Calculated properties

RuSe2 in Pa-3, (001) surface, 5.9 Å film / PET-MAD-S 1.6 (machine-learned potential) / surface energy γ: 1.06 J/m²
CO₄Sn(100) surface in I4̄, #82, 9.7 Å film / r²SCAN (remark: doubtful: it includes the strain energy of another functional's geometry) / surface energy γ: -0.33 J/m²
Al₂AsP(112̄0) surface in R3m, #160, 6.0 Å film / PBEsol (remark: doubtful: it includes the strain energy of another functional's geometry) / surface energy γ: 0.94 J/m²
Cd₂S₃Se₂Zn₃(112̄0) surface in R3m, #160, 8.0 Å film / revTPSS (remark: doubtful: it includes the strain energy of another functional's geometry) / surface energy γ: 0.29 J/m²
AgAl₂Co(110) surface in P4/mmm, #123, 6.0 Å film / MACE-MPA-0 (machine-learned potential) / surface energy γ: 1.34 J/m²
beta-SnF2 in P212121, (001) surface, 8.2 Å film / PBEsol / surface energy γ: 0.08 J/m²
Ga₂InSb₃(010) surface in Cm, #8, 6.7 Å film / r²SCAN / surface energy γ: 0.54 J/m²
Co in Fm-3m, (001) surface, 3.5 Å film / PET-OMat-S (machine-learned potential) / surface energy γ: 2.59 J/m² [measured: Co (Fm-3m): mean surface energy 2.282 J/m² (high temperature, near melting point)]
Al₂PSb(112̄0) surface in R3m, #160, 8.3 Å film / PET-MAD-S 1.6 (machine-learned potential) / surface energy γ: 0.64 J/m²
C₂K₂Pt(112̄0) surface in P3̄m1, #164, 10.2 Å film / r²SCAN / surface energy γ: 0.43 J/m²
titanium dioxide (TiO₂) in Pnma, #62, (001) slab, 13.5 Å film / rigid-ion Morse (force field) (remark: doubtful) / surface energy γ: 0.76 J/m² [measured: TiO2 (rutile, P42/mnm): mean surface energy 2.2 J/m² (calorimetry)]
B2 AgSc(110) surface in Pm3̄m, #221, 12.0 Å film / PBEsol / surface energy γ: 1.28 J/m²